Simulation summary

Q: What does HSE06-D3(BJ)//r2SCAN+rVV10 give for the etch step (*O)SiCl3 + HCl(g) + H2O(g) → *OH + H2O(g) + SiCl4(g) (HCl breaking the last Si-O back bond, with H2O as the proton's relay; once the site has reacted with 2 HCl) on hydroxylated α-cristobalite SiO₂(101) (4.9 OH/nm², single silanols) (1.63 nm² cell) (remark: not checked against measurements; a proton is already shared or passed in the adsorbed state; other bonds change too)?
A: The co-adsorption energy of both molecules before reaction (negative if bound) is -1.32 eV.

Q: What does LDA + Kubo-Greenwood on PBEsol geometries give for F randomly substituted for Al in Al [Fm3̄m] (5.8 per 100 lattice sites, atoms at rest, averaged over directions) (remark: many defects may have changed form on relaxing)?
A: The residual resistivity is 18.8 μΩ cm and the residual resistivity per defect concentration is 3.3 μΩ cm per % of sites.

Q: What does harmonic transition-state theory on RPBE//rev-vdW-DF2 give for the reaction Al(CH3CH(CH2)CH3)Cl* → Al(CH3CH(CH2)CH3)* + Cl* on Al/Cu-terminated θ-CuAl2(101)?
A: The log10 of the forward rate constant in s⁻¹ (200 °C) is 9.1, the log10 of the forward rate constant in s⁻¹ (300 °C) is 9.8, the log10 of the forward rate constant in s⁻¹ (400 °C) is 10.2 and the log10 of the backward rate constant in s⁻¹ (300 °C, per site at unit coverages) is 8.8.

Task: estimate the B2GP-PLYP-D3(BJ)//ωB97X-D3(BJ) result for the gas-phase dissociative ionization e⁻ + WCl5(OSiMe3) → WCl5 + OSiMe3⁺ (rearranged) + 2 e⁻ (remark: not checked against measurements).
Answer: thermochemical threshold energy at 0 K 9.81 eV

Task: estimate the PBEsol on r2SCAN geometries result for diffusion of interstitial Mn in tungsten carbide (W₂C) [P3̄1m].
Answer: magnetic moment of Mn (at the transition state) 0.57 μB

Task: estimate the DD-PBE0 on HSE06 geometries result for Ti replacing Ga (Ti_Ga) in zinc-blende GaP (charge -1, spin 1, about Td symmetry, nucleus: Ti with 4 P at 2.45 Å, part of the defect and with the most spin) (remark: transition-metal guests' couplings missed their lab check; much of the isotropic part may be the PAW potential's error; the orbital term is left out, and may be large).
Answer: isotropic ⁴⁷Ti hyperfine coupling a 18.1 MHz

Q: What does optB88-vdW//rev-vdW-DF2 give for the elementary step SiBr₂I₂* → SiBrI₂* + Br* on the Si-terminated (210) surface of HfSi (cell with b < c < a) (remark: the same calculation in rev-vdW-DF2 missed its lab check; it probably has a faster way to split)?
A: The energy of the transition state relative to the gas-phase reactant is -3.13 eV.

Task: estimate the HSE06 on r2SCAN geometries result for an In atom (bonded to 4 O; to 5 O without the defect; 2.83 Å from the defect) at an O vacancy (charge +2; the missing O was bonded to 2 In and 1 Zn; nearest metals In at 2.4 Å, Zn at 2.6 Å, In at 2.8 Å, In at 3.0 Å and In at 3.1 Å) in amorphous InZnO_x (In/Zn = 2/1) (remark: such values missed their lab check, which had only other elements; a learned potential made the glass).
Answer: quadrupole coupling C_Q of ¹¹⁵In -241 MHz

Task: estimate the r2SCAN+rVV10//rev-vdW-DF2 result for NH₂(ads) on Ru(101̄5) with an initial acetylacetonate coverage of 1.8 per nm² (1.69 nm² cell, acac: acetylacetonate) (remark: the same calculation in rev-vdW-DF2 missed its lab check on clean surfaces).
Answer: formation energy (against NH3(g) and H2(g)) -1.53 eV

Task: estimate the HSE06 at r2SCAN's lattice result for the N-Y pair (N_O–Y_Hf) in ferroelectric orthorhombic HfO₂ (charge +2, at a 3-fold site of O, C1 symmetry, local vibrational mode: the only one) (remark: its lab check passed, but had no case like this).
Answer: harmonic wavenumber 998 cm-1

Q: What does harmonic transition-state theory on RPBE//rev-vdW-DF2 give for the H-loss step SiH₂Br₂* → SiHBr₂* + H* on the ScSi(010) slab (Sc/Si-terminated, bulk cell edges c < a < b) (remark: an adsorbate has partly split; it probably has a faster way to split; further bonds break past the saddle)?
A: The log10 of the forward rate constant in s⁻¹ (200 °C) is 6.9, the log10 of the forward rate constant in s⁻¹ (300 °C) is 7.9, the log10 of the forward rate constant in s⁻¹ (400 °C) is 8.7 and the log10 of the backward rate constant in s⁻¹ (300 °C, per site at unit coverages) is 11.8.

Q: What does harmonic transition-state theory on RPBE//rev-vdW-DF2 give for the reaction Co(EtCp)2* → Co(EtCp)* + (EtCp)* on Si-terminated CoSi2(111) precovered with 16.1 Si per nm² (1.49 nm² cell) (remark: DFT didn't follow the whole path; may be too fast, as any rise to the separated fragments isn't counted)?
A: The log10 of the forward rate constant in s⁻¹ (200 °C) is -5.1, the log10 of the forward rate constant in s⁻¹ (300 °C) is -1.7, the log10 of the forward rate constant in s⁻¹ (400 °C) is 0.7 and the log10 of the reaction probability per collision from the gas (300 °C) is -18.8.